OOH adsorbed on Cl-precovered Rh(111) with 6.0 Cl atoms per nm², 1.01 nm² cell by optB88-vdW//rev-vdW-DF2 (remark: the same calculation in rev-vdW-DF2 missed its lab check on clean surfaces; an adsorbed state may be short-lived) => energy of formation from H2O(g) and H2(g) 3.32 eV